Simulation summary

near-interface C_O in an a-SiO2/a-InGaZnO4 stack, d_int = 1.2 Å (in a-SiO2, from interface #1) | TASK (remark: one site in one model; one charge is only metastable; includes a wider rearrangement of the stack; the same calculation in HSE06 missed its lab check) | thermodynamic transition level ε(+2/+1) relative to the valence band maximum of amorphous InGaZnO4: 2.95 eV